At the PET-OMat-S (machine-learned potential) level, YCu₃B₂ (No. 191) shows a bulk modulus B of 143 GPa.
According to vdW-DF3-opt2, Mo₃Rh₂Pt (No. 187) has a bulk modulus B of 280 GPa.
At the PBEsol level, HfNbC (No. 69) shows a bulk modulus B of 224 GPa.
At the PET-OMat-S (machine-learned potential) level, CaMn₃O₆ (No. 146) shows a bulk modulus B of 136 GPa.
At the PET-MAD-S 1.6 (machine-learned potential) level, AgNaSn2Cl6 (R3) shows a bulk modulus B of 10 GPa.
According to PET-OMAD-S (machine-learned potential), Pd₈CuAu (No. 65) has a bulk modulus B of 191 GPa.
According to PET-OMat-S (machine-learned potential), LaScGa₂ (No. 123) has a bulk modulus B of 62 GPa.
According to MACE-MPA-0 (machine-learned potential), MnFeNiGa (No. 216) has a bulk modulus B of 154 GPa.
According to MACE-MPA-0 (machine-learned potential), BaSrAg₂Ga₆ (No. 38) has a bulk modulus B of 44 GPa.
At the PET-MAD-S 1.6 (machine-learned potential) level, Hg4S3Te (Pmn21) shows a bulk modulus B of 50 GPa.
According to PBEsol, Au2AsPS8 (C2) has a bulk modulus B of 20 GPa.
According to PBEsol, Li₃AgI₄ (No. 121) has a bulk modulus B of 18 GPa.
According to BEEF-vdW, Cs3KAuCl3 (P4/mmm) has a bulk modulus B of 11 GPa.
According to PBEsol, Sr2YScNi4Zn2 (C222) has a bulk modulus B of 72 GPa.
At the PBEsol level, BaPbHgO₂Br₂ (No. 8) shows a bulk modulus B of 35 GPa.
At the PBEsol level, Tl₂SBr₆ (No. 225) shows a bulk modulus B of 21 GPa.